r2SCAN predicts that CaCuH2 (space group P4/mmm) has a D_calc of 3.96 g/cm^3, an E_compound − E_competing phases of 198 meV/atom and a D(EF) of 0.22 per eV per atom.
r²SCAN+rVV10 gives orthorhombic BaAuSeF (space group #67) a D_calc of 7.77 g/cm^3, an E_compound − E_competing phases of -42 meV/atom and an atomization energy per atom of 4.66 eV/atom.